## Cu₄NbTi [Immm, #71]
r²SCAN results
permittivity at 633 nm (ε1): -5.0
permittivity at 633 nm (ε2): 43

## Bi₂CoO₆ [P321, #150]
r2SCAN+U results
net moment: 0.00 μB per atom

## KBa2Ta3O10 [P4/mmm]
r2SCAN + spin-orbit coupling results
valence spin splitting: 0.00 meV
valence spin splitting coefficient α: 0.00 eV Å
conduction spin splitting: 0.00 meV
conduction spin splitting coefficient α: 0.00 eV Å

## LiNp₂Rb₂S₆ [C2/m, #12]
r2SCAN+rVV10 results
hole mass (along b): 1.6 m_e
hole mass (along a): 4.8 m_e
hole mass (normal to the ab plane): 30 m_e

## CuITe₂ [P2₁/c, #14]
r2SCAN+rVV10 shifted to the HSE06 gap results
calculated onset above band gap: 0.17 eV
onset of direct absorption at 10 per μm: 1.79 eV
direct absorption at 589 nm: 20 per μm
efficiency of an ideal solar cell 0.5 μm thick by direct absorption: 26.4 %

## AgBr₄Cr [P2/m, #10]
r2SCAN+U+rVV10 results
energy of formation: -0.76 eV per atom

## ErIK₂O₆ [R3̄m, #166]
r²SCAN results
electron density of states mass: 0.83 m_e
effective density of conduction states at 300 K: 1.9e+19 per cm³
distance to the next conduction band: 0.98 eV
hole mass: 5.0 m_e
hole density of states mass: 4.7 m_e
effective density of valence states at 300 K: 2.6e+20 per cm³

## GaHf₂Ni₉ [P4/mmm, #123]
r²SCAN results
shear modulus: 93.8 GPa
Young's modulus: 243 GPa
Poisson ratio: 0.30
density: 10.9 g/cm³
hydrostatic bulk modulus: 200 GPa
universal anisotropy index: 0.60

## CuLa₂Ni₄Sn₃ [P4̄m2, #115]
r²SCAN results
field gradient Vzz (La): -3.17 ×10²¹ V/m²
field gradient's asymmetry (La): 0.01
quadrupole coupling size (La): 15.8 MHz
highest NQR line (La): 3.38 MHz
field gradient Vzz (Cu): 3.38 ×10²¹ V/m²
field gradient's asymmetry (Cu): 0.00

## AsTi₂ [Pnma, #62]
r²SCAN results
interband ε2 (3 eV): 13
interband ε2 (5 eV): 11

## MgMn2Ge4O12 [C2]
r2SCAN+U results
electrons per atom (filled shells, O 2p): 5.1
band centre from the valence band top (filled shells, O 2p): -3.57 eV

## ordered ZnSe₀.₇₅S₀.₂₅ [P4̄3m, #215]
r²SCAN results
electron density of states mass: 0.15 m_e
effective density of conduction states at 300 K: 1.4e+18 per cm³
distance to the next conduction band: 1.20 eV
hole mass: 0.69 m_e
hole density of states mass: 2.0 m_e
effective density of valence states at 300 K: 7.3e+19 per cm³

## B₂CoTa₂ [Immm, #71]
r²SCAN results
permittivity at 633 nm (ε1): 0.50
permittivity at 633 nm (ε2): 18

## In₃Sc₄Zn [P4/mmm, #123]
r²SCAN results
shear modulus: 37.2 GPa
Young's modulus: 95.6 GPa
Poisson ratio: 0.28
density: 5.73 g/cm³
hydrostatic bulk modulus: 74.0 GPa
universal anisotropy index: 3.0

## TaWSi4 [C2/m]
r²SCAN results
energy of formation: -0.35 eV per atom

## Dy₆Zn₂₃ [Fm3̄m, #225]
r²SCAN results
permittivity at 633 nm (ε1): -3.5
permittivity at 633 nm (ε2): 26

## La₄SbTe₇ [P4̄m2, #115]
r2SCAN+rVV10 results
states at the Fermi level per eV per atom of its element (La 5d): 0.075
states at the Fermi level per eV per atom of its element (La 4f): 0.037
states at the Fermi level per eV per atom of its element (Sb 5s): 0.021
states at the Fermi level per eV per atom of its element (Sb 5p): 0.39
states at the Fermi level per eV per atom of its element (Te 5s): 0.010
states at the Fermi level per eV per atom of its element (Te 5p): 0.13

## AuScZn [P6̄m2, #187]
r²SCAN results
field gradient Vzz (Sc): -0.91 ×10²¹ V/m²
field gradient's asymmetry (Sc): 0.00
quadrupole coupling size (Sc): 4.83 MHz
highest NQR line (Sc): 1.03 MHz
field gradient Vzz (Zn): 11.5 ×10²¹ V/m²
field gradient's asymmetry (Zn): 0.00

## Y2Co2NiB6 [Cmmm]
r²SCAN results
interband ε2 (0.5 eV): 33
interband ε2 (0.75 eV): 41
interband ε2 (1 eV): 36
interband ε2 (1.25 eV): 37
interband ε2 (1.5 eV): 34
interband ε2 (2 eV): 20

## dipotassium dimolybdate [C2/m, #12]
r²SCAN results
energy of formation: -2.22 eV per atom

## Cl₆Na₃Pb [R3̄, #148]
r2SCAN+rVV10 results
energy above hull: 60 meV/atom
cohesive energy: 3.13 eV/atom
density: 3.01 g/cm³
formation energy with spin-orbit coupling: -1.661 eV/atom

## F₉KMg₂Rb₃ [P3̄m1, #164]
r²SCAN results
volume: 15.9 Å³ per atom

## F₈LiNaZn₂ [C2/m, #12]
HSE06 results
calculated least direct gap: 2.30 eV

## Ag₅InSr [I4̄m2, #119]
r²SCAN results
permittivity at 633 nm (ε1): -15
permittivity at 633 nm (ε2): 8.9